First-principles data

Compound, Symmetry, Case, Method, Remark, Result
orthorhombic Cu13Au3, Amm2, -, HISS, -, D(E) averaged from about 0.4 eV below to about 0.4 eV above EF 0.213 states/eV per atom
cubic CdNi4Dy, F-43m, "substitutional Er impurity at the Dy site, substituted fraction x = 1/4", HSE06, not the ground state, D(E) averaged from about 0.4 eV below to about 0.4 eV above EF 0.460 states/eV per atom; spin polarisation near the Fermi level -33.24 %; total spin moment per cell 23.12 Bohr magnetons; maximum site-projected spin moment 4.909 Bohr magnetons
trigonal NbTaTi2C2, P3m1, "neutral Nb vacancy defect (site 1 of 2), supercell size: 48 atoms", r2SCAN+SOC, -, D(E) averaged from about 0.4 eV below to about 0.4 eV above EF 0.681 states/eV per atom
TiTaNb2N4, P4mm, "neutral Ti vacancy, 32-atom cell", HSE06, -, D(E) averaged from about 0.4 eV below to about 0.4 eV above EF 0.298 states/eV per atom
monoclinic Bi4Sn2In5, P2/m, "neutral Bi antisite on the In site (site 2 of 3), supercell size: 33 atoms", PBEsol, -, D(E) averaged from about 0.4 eV below to about 0.4 eV above EF 0.505 states/eV per atom
hcp Ru, P63/mmc, "Cu at a substitutional site, biaxial ε∥ = +1.6% on (0001), 6.25% Cu", HSE06, -, D(E) averaged from about 0.4 eV below to about 0.4 eV above EF 0.711 states/eV per atom
trigonal AlSrSi2, P-3m1, "substitutional Sn impurity at the Al site, 25% Sn substitution", PBEsol, -, D(E) averaged from about 0.4 eV below to about 0.4 eV above EF 0.310 states/eV per atom
tetragonal Rh3BSn, I4/mcm, "substitutional Ga impurity at the Sn site, substituted fraction x = 1/6", r2SCAN+SOC, -, D(E) averaged from about 0.4 eV below to about 0.4 eV above EF 0.498 states/eV per atom
monoclinic Au8PdMg2, C2/m, -, HISS, -, D(E) averaged from about 0.4 eV below to about 0.4 eV above EF 0.217 states/eV per atom
orthorhombic Rh4Y2MgP3, C222, "substitutional Sb impurity at the P site (8-fold site), substituted fraction x = 1/9", PBEsol, doubtful: it relaxed to a cell whose proportions differ from the given one's by over 8%, D(E) averaged from about 0.4 eV below to about 0.4 eV above EF 0.470 states/eV per atom
cubic SnFe2Ta, Fm-3m, "neutral Fe vacancy defect, supercell size: 32 atoms", MS1, "not the ground state; doubtful: the cells may be in different spin or electronic states, so their differences needn't come from the stated change", D(E) averaged from about 0.4 eV below to about 0.4 eV above EF 0.694 states/eV per atom; spin polarisation near the Fermi level -11.43 %; total spin moment per cell 12 Bohr magnetons; maximum site-projected spin moment 1.530 Bohr magnetons
rhombohedral Ga3Cd3V, R-3m, -, r²SCAN, -, D(E) averaged from about 0.4 eV below to about 0.4 eV above EF 0.388 states/eV per atom; Hill-averaged shear modulus GH 46.91 GPa; E_Hill 119.1 GPa; c11 174.6 GPa; c12 58.86 GPa; c13 42.66 GPa